OH-covered wurtzite ZnO(0001) with 5.6 bridging OH groups per nm², reaction OH* + NH3 → NH2* + H2O (surface group's replacement), lateral cell area of 1.08 nm² | rev-vdW-DF2//r2SCAN+rVV10 (remark: not checked against measurements; the polar slab has an unscreened field; the product isn't quite the equation's) | energy of the separated products relative to the separated reactants 0.35 eV | energy of reaction from isolated reactants to adsorbed products, before any product desorbs -0.68 eV | desorption energy E_des (gaseous product) 1.03 eV
α-cristobalite SiO2(101) with 4.9 single silanols per nm², band of the Si-O stretch of O bonded to Mo and Si (one mode per cell) at the reacting site after the step O-MoOCl3* + H2O → O-MoOCl2(OH)* + HCl (earlier: MoOCl4 binds at O-H and loses Cl as HCl), 1.6 nm² cell | rev-vdW-DF2 (remark: such values missed their lab check in r2SCAN+rVV10; the product may have lower forms) | harmonic frequency 973 cm-1
4H-SiC(0001), with one H on each top Si atom, reaction Si-H* + ZnEt2 → Si-ZnEt* + C2H6 (ligand exchange on a hydrogen-ended surface), lateral cell size 0.98 nm² | transition-state theory on RPBE//r2SCAN+rVV10 (remark: not checked against measurements; on the hexagonally stacked one of this polytype's two terraces) | log10 of the barrier-crossing rate in s⁻¹ per vacant site from the gas phase at 100 °C and 1 Torr -29.0 | log10 of the barrier-crossing rate in s⁻¹ per vacant site from the gas phase at 200 °C and 1 Torr -22.5 | log10 of the barrier-crossing rate in s⁻¹ per vacant site from the gas phase at 300 °C and 1 Torr -18.3 | log10 of the barrier-crossing rate in s⁻¹ per vacant site from the gas phase at 400 °C and 1 Torr -15.3
β-Si3N4(0001) with 6.0 NH2 and 6.0 NH per nm², band of the scissor of NH2 bonded to Si (mixed with the scissor of NH2 bonded to Hf; the lower in wavenumber of 2 such; one mode per cell) at the reacting site before the step N-HfCl(NH2)2* + NH3 → N-Hf(NH2)3* + HCl (earlier: HfCl4 binds at N-H and loses Cl as HCl, then NH3 replaces the grafted group's Cl with NH2, releasing HCl (twice)), 1.5 nm² cell | r2SCAN+rVV10 | relative weight of the specified vibration in the band 57 %